DFT results

AlMe2(OiPr) adsorbed on bare C54-TiSi2(001), intact molecule, surface coverage 0.64 nm^-2 by r2SCAN+rVV10 (remark: the thin slab distorts; the surface is metastable, as it has a lower form; a bond of the surface opens) => shortest adsorbate–surface Al–Ti distance 2.92 Å, shortest adsorbate–surface C–Ti distance 2.40 Å, shortest adsorbate–surface Al–Si distance 2.60 Å, shortest adsorbate–surface H–Ti distance 2.09 Å, shortest adsorbate–surface O–Ti distance 2.08 Å, largest Al-O bond length change upon adsorption 0.187 Å